We ran PET-OMat-S (machine-learned potential) on tetragonal AlIn2PSb2 (I-4m2, no. 119) and found that its incompressibility is 48 GPa.
When Ti8C4NO3 (R-3m) is calculated with SevenNet-l3i5 (machine-learned potential), the incompressibility is 214 GPa.
When trigonal Pd12Ti3Zr (P-3m1, no. 164) is calculated with PBEsol, the incompressibility is 204 GPa.
When CuSnSb (F-43m) is calculated with PBEsol, the incompressibility is 75 GPa.
We ran MACE-MPA-0 (machine-learned potential) on orthorhombic Al2CuPtRu2 (Cmmm, no. 65) and found that its incompressibility is 208 GPa.
When monoclinic Pd3PtSi8 (C2/m, no. 12) is calculated with MACE-MPA-0 (machine-learned potential), the incompressibility is 152 GPa.
We ran r2SCAN on Co6BSn2 (Fm-3m) and found that its incompressibility is 202 GPa.
We ran PET-OMat-S+D3(BJ) (machine-learned potential) on Mg2VBr6 (C2/m) and found that its incompressibility is 23 GPa.